Relaxed structures from a DFT study of Mg on In's site next to W on In's site in In2O3 (Ia-3)

They can include metastable forms and reference structures, such as a clean host or a free molecule. Learned potentials proposed many of the starting structures, and made any amorphous part.

A periodic cell (In62MgO96W, charge +2), relaxed in HSE06:
160
Lattice="-10.1395 0 10.1395 -10.1395 0 -10.1395 0 -10.1395 -10.1395" pbc="T T T"
In -10.48 -10.096 -17.693
O -8.936 -9.015 -16.779
O -11.733 -8.923 -16.398
In -10.162 -7.595 -15.568
In -7.609 -9.793 -15.21
O -13.647 -8.934 -14.086
O -9.029 -8.574 -14.024
O -11.257 -6.643 -14.009
O -6.263 -9.014 -13.64
In -14.869 -10.137 -12.677
In -9.796 -10.138 -12.679
In -4.74 -10.12 -12.708
In -12.675 -7.599 -12.665
In -7.621 -7.596 -12.686
In -10.476 -5.084 -12.688
O -11.324 -9.024 -11.701
O -8.941 -6.187 -11.697
O -6.162 -6.647 -11.355
O -14.091 -8.577 -11.331
O -11.26 -3.488 -11.337
O -8.55 -8.945 -11.243
O -3.865 -8.627 -11.246
O -11.701 -6.246 -11.247
In -10.14 -7.608 -10.476
In -12.677 -9.803 -10.141
W -2.522 -9.798 -10.108
In -7.599 -5.419 -10.142
In -12.674 -4.714 -10.139
In -15.214 -7.609 -9.803
In -5.06 -7.536 -9.805
In -10.087 -2.584 -9.827
O -11.854 -1.067 -9.188
O -1.22 -8.661 -9.059
O -16.801 -8.945 -9.035
O -6.514 -8.946 -9.026
O -3.476 -6.356 -8.997
O -13.649 -6.244 -9.024
O -8.563 -3.885 -9.018
O -11.261 -8.574 -8.942
O -9.014 -6.642 -8.94
O -14.087 -3.484 -8.939
O -3.708 -9.281 -8.813
O -14.028 -9.023 -8.573
O -16.408 -6.188 -8.581
O -6.264 -6.179 -8.575
O -11.327 -3.872 -8.579
O -9.052 -1.121 -8.593
In -17.733 -7.593 -7.591
In -12.679 -7.603 -7.613
In -7.588 -7.599 -7.599
In -14.88 -5.079 -7.598
In -9.793 -5.067 -7.6
In -4.701 -5.109 -7.574
In -12.703 -2.56 -7.567
In -7.606 -2.539 -7.593
Mg -2.477 -7.502 -7.539
O -14.022 -1.091 -6.667
O -8.931 -9.022 -6.638
O -11.337 -6.167 -6.645
O -1.19 -6.193 -6.649
O -16.407 -3.954 -6.638
O -6.26 -3.963 -6.63
O -16.321 -8.578 -6.262
O -6.161 -8.593 -6.284
O -3.928 -6.671 -6.276
O -14.091 -6.635 -6.262
O -9.032 -3.495 -6.269
O -11.274 -1.558 -6.328
O -11.707 -8.934 -6.181
O -18.705 -6.266 -6.183
O -8.574 -6.265 -6.182
O -13.661 -3.875 -6.175
O -3.498 -3.872 -6.169
O -6.642 -1.195 -6.186
In -10.138 -7.603 -5.423
In -15.222 -2.533 -5.404
In -5.065 -2.541 -5.41
In -7.605 -9.796 -5.068
In -12.672 -5.412 -5.077
In -2.527 -5.44 -5.094
In -17.749 -4.731 -5.071
In -7.598 -4.724 -5.073
In -12.677 -0.299 -5.087
In -15.226 -7.586 -4.738
In -5.053 -7.592 -4.74
In -10.143 -2.529 -4.738
O -16.776 -6.261 -3.953
O -6.634 -6.264 -3.96
O -11.702 -3.878 -3.968
O -1.554 -3.88 -3.965
O -8.566 -1.194 -3.953
O -13.635 -8.935 -3.914
O -9.061 -8.586 -3.857
O -11.258 -6.652 -3.865
O -16.322 -3.506 -3.875
O -6.174 -3.492 -3.867
O -14.086 -1.554 -3.896
O -3.939 -1.551 -3.82
O -6.279 -9.017 -3.51
O -14.024 -6.179 -3.507
O -3.868 -6.163 -3.484
O -19.081 -3.955 -3.499
O -8.94 -3.953 -3.514
O -11.33 -1.114 -3.538
In -12.705 -7.561 -2.553
In -2.508 -2.558 -2.569
In -7.615 -7.597 -2.548
In -15.556 -5.056 -2.537
In -10.475 -5.062 -2.545
In -5.412 -5.067 -2.54
In -17.726 -2.541 -2.541
In -12.678 -2.539 -2.542
In -7.6 -2.536 -2.544
O -8.951 -6.185 -1.56
O -14.006 -3.972 -1.557
O -3.884 -3.864 -1.553
O -16.411 -1.104 -1.559
O -6.171 -1.127 -1.539
O -11.528 -9.206 -1.386
O -6.2 -6.64 -1.198
O -11.258 -3.535 -1.199
O -19.151 -1.574 -1.198
O -8.993 -1.566 -1.197
O -8.685 -8.951 -1.12
O -11.701 -6.329 -1.119
O -16.774 -3.878 -1.111
O -6.646 -3.886 -1.119
O -13.647 -1.205 -1.12
O -3.341 -1.032 -0.985
In -10.126 -7.565 -0.31
In -5.12 -2.58 -0.309
In -15.209 -2.541 -0.331
In -7.611 -5.417 0.007
In -12.688 -4.765 0.022
In -17.761 -0.338 0
In -7.593 -0.335 0.004
In -10.144 -2.541 0.333
O -8.587 -3.887 1.115
O -11.708 -1.2 1.119
O -9.043 -6.652 1.217
O -14.106 -3.535 1.206
O -16.363 -1.565 1.196
O -6.208 -1.579 1.2
O -11.346 -3.959 1.555
O -8.941 -1.106 1.558
In -12.678 -2.543 2.538
In -7.632 -2.549 2.541
In -15.559 -0.003 2.534
In -10.483 0 2.532
In -5.449 -0.044 2.549
In -9.818 -5.071 2.551
O -14.021 -1.114 3.53
O -9.032 -3.509 3.876
O -11.258 -1.558 3.887
O -6.65 -1.209 3.961
In -12.667 -0.332 5.066
In -10.133 -2.542 5.406
O -8.57 -1.204 6.18
O -11.334 -1.09 6.659
In -9.775 -0.039 7.594

A periodic cell (In62MgO96W, charge +2), relaxed in DD-r2SCAN (23.2% exact exchange):
160
Lattice="-10.079 0 10.079 -10.079 0 -10.079 0 -10.079 -10.079" pbc="T T T"
In -10.416 -10.04 -17.586
O -8.88 -8.965 -16.679
O -11.663 -8.87 -16.299
In -10.102 -7.551 -15.475
In -7.562 -9.736 -15.118
O -13.564 -8.879 -14.004
O -8.978 -8.523 -13.938
O -11.186 -6.605 -13.922
O -6.227 -8.963 -13.557
In -14.78 -10.077 -12.6
In -9.737 -10.078 -12.601
In -4.713 -10.063 -12.631
In -12.599 -7.555 -12.588
In -7.575 -7.55 -12.61
In -10.412 -5.053 -12.61
O -11.258 -8.973 -11.63
O -8.884 -6.146 -11.627
O -14.009 -8.525 -11.264
O -6.118 -6.611 -11.288
O -11.191 -3.467 -11.271
O -8.499 -8.889 -11.173
O -3.839 -8.583 -11.175
O -11.631 -6.212 -11.176
In -10.078 -7.563 -10.412
In -12.6 -9.745 -10.079
In -7.552 -5.386 -10.081
In -12.597 -4.688 -10.077
W -2.508 -9.737 -10.045
In -10.03 -2.566 -9.767
In -15.122 -7.564 -9.743
In -5.03 -7.493 -9.742
O -11.781 -1.068 -9.127
O -16.7 -8.889 -8.982
O -6.478 -8.89 -8.974
O -1.211 -8.616 -9.005
O -13.566 -6.209 -8.972
O -8.511 -3.86 -8.967
O -11.19 -8.523 -8.885
O -8.962 -6.602 -8.884
O -3.452 -6.322 -8.946
O -14.003 -3.464 -8.882
O -3.689 -9.222 -8.749
O -13.941 -8.972 -8.52
O -16.311 -6.147 -8.527
O -6.227 -6.139 -8.522
O -11.259 -3.853 -8.526
O -8.992 -1.113 -8.541
In -12.602 -7.558 -7.566
In -7.543 -7.554 -7.553
In -14.79 -5.048 -7.551
In -9.734 -5.036 -7.555
In -17.626 -7.548 -7.544
Mg -2.468 -7.461 -7.49
In -4.672 -5.078 -7.528
In -12.624 -2.545 -7.521
In -7.56 -2.524 -7.548
O -8.875 -8.971 -6.597
O -1.185 -6.156 -6.61
O -11.271 -6.128 -6.605
O -16.31 -3.932 -6.598
O -6.223 -3.942 -6.591
O -13.933 -1.083 -6.625
O -11.201 -1.552 -6.288
O -16.22 -8.528 -6.225
O -6.121 -8.541 -6.247
O -14.008 -6.596 -6.225
O -3.908 -6.632 -6.239
O -8.98 -3.475 -6.233
O -11.637 -8.878 -6.139
O -18.593 -6.231 -6.141
O -8.521 -6.23 -6.142
O -13.578 -3.851 -6.134
O -3.476 -3.847 -6.128
O -6.602 -1.19 -6.145
In -10.076 -7.557 -5.39
In -15.129 -2.518 -5.37
In -5.034 -2.526 -5.376
In -2.511 -5.408 -5.062
In -12.601 -0.298 -5.054
In -7.559 -9.738 -5.036
In -12.595 -5.379 -5.046
In -17.642 -4.702 -5.04
In -7.551 -4.696 -5.042
In -15.133 -7.542 -4.709
In -5.023 -7.548 -4.709
In -10.081 -2.514 -4.708
O -13.553 -8.882 -3.89
O -16.675 -6.225 -3.931
O -6.594 -6.229 -3.937
O -11.632 -3.853 -3.945
O -1.545 -3.855 -3.943
O -14.004 -1.545 -3.868
O -8.514 -1.189 -3.93
O -9.009 -8.534 -3.83
O -11.186 -6.613 -3.839
O -16.222 -3.484 -3.849
O -6.134 -3.471 -3.841
O -3.92 -1.544 -3.796
O -6.243 -8.967 -3.486
O -13.936 -6.142 -3.484
O -3.842 -6.124 -3.462
O -18.965 -3.933 -3.476
O -8.884 -3.932 -3.491
O -11.264 -1.104 -3.514
In -2.495 -2.543 -2.552
In -7.568 -7.553 -2.53
In -12.623 -7.519 -2.539
In -15.461 -5.026 -2.522
In -10.411 -5.031 -2.529
In -5.378 -5.037 -2.522
In -17.621 -2.525 -2.525
In -12.601 -2.524 -2.524
In -7.554 -2.521 -2.526
O -8.895 -6.145 -1.55
O -13.919 -3.952 -1.547
O -3.859 -3.846 -1.543
O -16.315 -1.096 -1.549
O -6.139 -1.118 -1.528
O -11.454 -9.151 -1.382
O -6.159 -6.601 -1.191
O -11.187 -3.514 -1.192
O -19.041 -1.564 -1.193
O -8.943 -1.556 -1.19
O -8.629 -8.895 -1.108
O -11.632 -6.294 -1.109
O -16.672 -3.853 -1.101
O -6.605 -3.859 -1.107
O -13.565 -1.2 -1.109
O -3.325 -1.036 -0.977
In -10.064 -7.52 -0.31
In -5.085 -2.561 -0.306
In -15.117 -2.527 -0.327
In -7.564 -5.383 0.008
In -12.61 -4.738 0.023
In -17.654 -0.335 0.001
In -7.547 -0.332 0.006
In -10.083 -2.526 0.332
O -8.534 -3.861 1.108
O -11.637 -1.195 1.111
O -8.993 -6.614 1.214
O -14.023 -3.514 1.202
O -16.26 -1.556 1.191
O -6.164 -1.568 1.197
O -11.278 -3.938 1.548
O -8.884 -1.096 1.551
In -9.759 -5.04 2.537
In -12.601 -2.528 2.524
In -7.584 -2.533 2.527
In -15.464 -0.003 2.52
In -10.419 0 2.519
In -5.412 -0.04 2.536
O -13.934 -1.105 3.509
O -8.979 -3.487 3.853
O -11.187 -1.549 3.863
O -6.609 -1.202 3.942
In -12.592 -0.331 5.037
In -10.073 -2.527 5.375
O -8.52 -1.197 6.142
O -11.271 -1.081 6.62
In -9.719 -0.036 7.55

A periodic cell (In62MgO96W, charge +2), relaxed in r2SCAN:
160
Lattice="-10.1569 0 10.1569 -10.1569 0 -10.1569 0 -10.1569 -10.1569" pbc="T T T"
In -10.498 -10.116 -17.723
O -8.95 -9.032 -16.809
O -11.759 -8.939 -16.431
In -10.18 -7.611 -15.597
In -7.621 -9.811 -15.235
O -13.667 -8.949 -14.111
O -9.046 -8.588 -14.048
O -11.274 -6.657 -14.033
O -6.274 -9.03 -13.66
In -14.894 -10.154 -12.698
In -9.811 -10.156 -12.699
In -4.748 -10.138 -12.726
In -12.697 -7.613 -12.686
In -7.634 -7.608 -12.707
In -10.494 -5.092 -12.709
O -11.345 -9.04 -11.722
O -8.955 -6.195 -11.719
O -14.116 -8.59 -11.35
O -6.17 -6.661 -11.375
O -11.28 -3.492 -11.356
O -8.564 -8.959 -11.261
O -3.869 -8.644 -11.26
O -11.722 -6.258 -11.266
In -10.156 -7.621 -10.494
In -12.698 -9.82 -10.157
In -7.611 -5.428 -10.159
In -12.694 -4.723 -10.155
W -2.527 -9.812 -10.121
In -15.239 -7.622 -9.818
In -5.066 -7.549 -9.818
In -10.108 -2.585 -9.842
O -11.87 -1.074 -9.193
O -1.227 -8.669 -9.071
O -16.83 -8.958 -9.05
O -6.529 -8.959 -9.043
O -11.278 -8.587 -8.955
O -9.03 -6.654 -8.954
O -3.475 -6.37 -9.01
O -13.67 -6.256 -9.039
O -8.576 -3.89 -9.034
O -14.109 -3.489 -8.952
O -3.717 -9.291 -8.811
O -14.05 -9.04 -8.585
O -16.435 -6.196 -8.592
O -6.273 -6.188 -8.587
O -11.345 -3.883 -8.59
O -9.063 -1.121 -8.605
In -17.762 -7.606 -7.602
In -12.699 -7.617 -7.625
In -7.6 -7.614 -7.612
Mg -2.485 -7.526 -7.558
In -14.903 -5.086 -7.609
In -9.808 -5.076 -7.614
In -4.706 -5.12 -7.585
In -12.72 -2.563 -7.58
In -7.619 -2.544 -7.606
O -11.357 -6.177 -6.657
O -1.196 -6.211 -6.669
O -14.042 -1.093 -6.678
O -8.946 -9.039 -6.65
O -16.435 -3.961 -6.65
O -6.269 -3.971 -6.643
O -16.347 -8.592 -6.272
O -6.17 -8.606 -6.294
O -3.931 -6.692 -6.291
O -14.115 -6.649 -6.272
O -9.047 -3.501 -6.279
O -11.288 -1.564 -6.333
O -11.728 -8.949 -6.189
O -18.737 -6.278 -6.19
O -8.585 -6.277 -6.191
O -13.681 -3.882 -6.183
O -3.502 -3.88 -6.177
O -6.654 -1.198 -6.194
In -10.154 -7.616 -5.432
In -15.246 -2.537 -5.413
In -5.073 -2.546 -5.418
In -7.617 -9.813 -5.075
In -2.528 -5.452 -5.104
In -12.693 -5.422 -5.084
In -17.779 -4.737 -5.079
In -7.61 -4.732 -5.081
In -12.697 -0.301 -5.094
In -15.25 -7.6 -4.744
In -5.061 -7.605 -4.747
In -10.158 -2.534 -4.743
O -16.805 -6.271 -3.96
O -6.646 -6.276 -3.966
O -11.722 -3.884 -3.974
O -1.56 -3.887 -3.972
O -8.578 -1.197 -3.959
O -13.656 -8.952 -3.918
O -9.077 -8.599 -3.861
O -11.274 -6.666 -3.87
O -16.349 -3.509 -3.88
O -6.183 -3.498 -3.872
O -14.11 -1.558 -3.9
O -3.949 -1.556 -3.827
O -6.289 -9.033 -3.513
O -14.045 -6.191 -3.509
O -3.873 -6.172 -3.491
O -19.113 -3.961 -3.502
O -8.953 -3.962 -3.516
O -11.349 -1.115 -3.539
In -12.722 -7.578 -2.555
In -2.515 -2.561 -2.57
In -7.627 -7.611 -2.55
In -15.582 -5.065 -2.541
In -10.492 -5.071 -2.548
In -5.42 -5.076 -2.542
In -17.758 -2.544 -2.544
In -12.698 -2.544 -2.544
In -7.611 -2.54 -2.545
O -8.965 -6.195 -1.562
O -14.029 -3.98 -1.56
O -3.89 -3.876 -1.557
O -16.44 -1.105 -1.562
O -6.185 -1.127 -1.542
O -11.542 -9.226 -1.39
O -6.208 -6.652 -1.198
O -11.276 -3.54 -1.199
O -19.187 -1.577 -1.2
O -9.01 -1.57 -1.198
O -8.695 -8.964 -1.118
O -11.722 -6.34 -1.119
O -16.803 -3.883 -1.111
O -6.656 -3.89 -1.117
O -13.669 -1.208 -1.119
O -3.351 -1.042 -0.984
In -10.143 -7.579 -0.31
In -5.122 -2.579 -0.309
In -15.234 -2.546 -0.33
In -7.623 -5.425 0.009
In -12.709 -4.774 0.023
In -17.791 -0.338 0.002
In -7.605 -0.335 0.006
In -10.161 -2.546 0.336
O -8.6 -3.893 1.119
O -11.729 -1.203 1.121
O -9.058 -6.665 1.222
O -14.132 -3.541 1.21
O -16.388 -1.569 1.199
O -6.213 -1.581 1.204
O -11.365 -3.967 1.561
O -8.954 -1.106 1.564
In -7.642 -2.552 2.546
In -12.699 -2.548 2.543
In -15.585 -0.003 2.539
In -10.5 0 2.538
In -9.835 -5.08 2.557
In -5.453 -0.04 2.553
O -14.044 -1.116 3.535
O -9.048 -3.513 3.884
O -11.276 -1.563 3.894
O -6.661 -1.211 3.97
In -12.689 -0.334 5.076
In -10.151 -2.546 5.417
O -8.585 -1.205 6.192
O -11.357 -1.091 6.673
In -9.795 -0.036 7.61
